With HSE06, we obtain for the Y_{Ru} defect in orthorhombic RuB2 (Pmmn, No. 59) (1/8 substitution) a substitution energy of 3.85 eV. With r2SCAN+rVV10, we obtain for Te substituting for Zr in ZrSe3 (P21/m) (1 in 8) a substitution energy of 5.71 eV. Calculations on Zn substituting for In in InAl7As8 (Pmm2) (1 in 4) with HSE06 (remark: doubtful: it includes the strain energy of another functional's geometry) yield a substitution energy of 0.88 eV. Calculations on Pb substituting for Al (site 2 of 5) in MgLa2Al7 (P-4m2) (1 in 28) with MS1 (remark: doubtful: it includes the strain energy of another functional's geometry) yield a substitution energy of 0.79 eV.